DFT results

compound & space group & case & functional & energy relative to the unstrained cell [meV/atom] & uniaxial stress, positive in tension [GPa] \\
\hline
tetragonal ordered Sn$_{0.1}$Si$_{0.4}$Ge$_{0.5}$ & No. 119 & +1% uniaxial strain along [110], other dimensions held & DFT-PBEsol & 0.785 & 1.229 \\